{"formula": "CdInPSe", "sg": "R3m", "case": "at 600 K", "xc": "r2SCAN+rVV10", "cubic forces at classical thermal displacements percent of harmonic": 29, "four phonon percent of heat carrying phonons scattering": 35, "tunnelling percent of conductivity": 2}
{"formula": "AgCd2GaTe4", "sg": "I-42m, tetragonal", "xc": "r2SCAN + SOC", "remark": "The undoped crystal's own electrons and holes change the coefficient by 10 μV/K or more up to 10¹⁸ per cm³ at 900 K, and the second set's often at heavier doping and lower temperature too. Those values hang on the gap, and on giving electrons and holes the same relaxation time. r2SCAN usually makes a gap too narrow. HSE06 gives these bands a gap of 1.18 eV", "undoped conductivity over relaxation time (a, 600 K) [×10¹⁸ per Ω m s]": 0.0013, "undoped conductivity over relaxation time (a, 900 K) [×10¹⁸ per Ω m s]": 0.032, "undoped conductivity over relaxation time (c, 600 K) [×10¹⁸ per Ω m s]": 0.0014, "undoped conductivity over relaxation time (c, 900 K) [×10¹⁸ per Ω m s]": 0.032}
{"formula": "zircon-type ZrSiO4", "case": "T = 600 K", "xc": "r2SCAN meta-GGA", "lattice thermal conductivity (a) [W/(m K)]": 9.7, "lattice thermal conductivity (b) [W/(m K)]": 9.7, "lattice thermal conductivity (c) [W/(m K)]": 12}
{"formula": "ZnAlON", "sg": "Pmc21", "xc": "r2SCAN meta-GGA", "band edge's slope at 300 K (valence edge at a fixed lattice) [meV/K]": 0.23, "band edge's zero point shift (valence edge at a fixed lattice) [meV]": 168, "band edge's shift at 300 K (valence edge at a fixed lattice) [meV]": 207}
{"formula": "RbGa3(SeO3)2F6", "sg": "P6_3mc, hexagonal", "case": "T = 300 K", "xc": "r2SCAN meta-GGA", "cubic forces at classical thermal displacements percent of harmonic": 16, "four phonon percent of heat carrying phonons scattering": 22, "tunnelling percent of conductivity": 27}
{"formula": "CsTbCdSe3", "sg": "Cmcm", "xc": "r2SCAN+rVV10", "vibrational free energy (50 K) [meV/atom]": 19, "vibrational free energy (100 K) [meV/atom]": 12, "vibrational free energy (200 K) [meV/atom]": -17, "vibrational free energy (298 K) [meV/atom]": -58, "vibrational free energy (600 K) [meV/atom]": -227, "vibrational free energy (1000 K) [meV/atom]": -511}
{"formula": "zinc chloroborate", "sg": "R3c, rhombohedral", "xc": "r2SCAN meta-GGA", "remark": "without LO-TO splitting", "top optical phonon [cm⁻¹]": 1389}
{"formula": "sodium zinc orthosilicate", "sg": "Pc, monoclinic", "case": "T = 600 K", "xc": "r2SCAN meta-GGA", "frequency below which heat is carried in 100 nm grains (50%) [cm-1]": 63, "frequency below which heat is carried in 100 nm grains (90%) [cm-1]": 156}
{"formula": "TlYTe2", "sg": "R-3m", "case": "at 300 K", "xc": "r2SCAN+rVV10", "lattice thermal conductivity within one 100 nm grain (a) [W/(m K)]": 1.1, "lattice thermal conductivity within one 100 nm grain (b) [W/(m K)]": 1.1, "lattice thermal conductivity within one 100 nm grain (c) [W/(m K)]": 0.74}
{"formula": "FeAlO3", "sg": "Pna21", "case": "at 600 K", "xc": "r2SCAN+U", "lattice thermal conductivity (a) [W/(m K)]": 4.2, "lattice thermal conductivity (b) [W/(m K)]": 3.5, "lattice thermal conductivity (c) [W/(m K)]": 3.5}
{"formula": "defect chalcopyrite zinc indium selenide", "xc": "r2SCAN and r2SCAN+rVV10", "remark": "signs depend on the cell's orientation", "ions' part of the Pockels coefficient (r63) [pm/V]": 0.82, "ions' part of the Pockels coefficient (r41) [pm/V]": 0.28, "ions' part of the Pockels coefficient (r51) [pm/V]": 0.26, "ions' part of the Pockels coefficient (r13) [pm/V]": 0.14}
{"formula": "SrCaTi2O6", "sg": "Pmc2_1, orthorhombic", "xc": "r2SCAN meta-GGA", "spontaneous polarisation [μC/cm²]": 28.0, "switching barrier upper bound [meV/atom]": 3.3, "polar well depth upper bound [meV/atom]": 3.3, "ideal switching field upper bound [MV/cm]": 2.5, "non-polar reference's energy above the crystal [meV/atom]": 3.3}
{"formula": "CuGeAsS", "sg": "R3m, rhombohedral", "xc": "HSE06 hybrid DFT", "electronic permittivity": 11.2, "refractive index": 3.34, "birefringence": 0.039, "reflectance below the gap": 0.291, "electronic polarisability [Å³ per formula unit]": 14.8}
{"formula": "CuGaCOCl4", "sg": "P-1, triclinic", "case": "p-type carriers", "xc": "HSE06 + SOC", "remark": "The holes are so heavy that they may hop rather than move in bands, which the calculation assumes", "highest power factor over relaxation time (300 K) [×10¹⁰ W/(m K² s)]": 4.6, "highest power factor over relaxation time (600 K) [×10¹⁰ W/(m K² s)]": 4.8, "highest power factor over relaxation time (900 K) [×10¹⁰ W/(m K² s)]": 4.9}
{"formula": "Ta12MoO33", "sg": "C2, monoclinic", "xc": "r2SCAN meta-GGA", "refractive indices for light polarised (along b)": 2.108, "refractive indices for light polarised (at θ = 68° from z and φ = 180° from x)": 2.127, "refractive indices for light polarised (at θ = 22° from z and φ = 0° from x)": 2.154}
{"formula": "C6H3KN2O4", "sg": "Cc, monoclinic", "xc": "r2SCAN and r2SCAN+rVV10", "static permittivity": 21.8}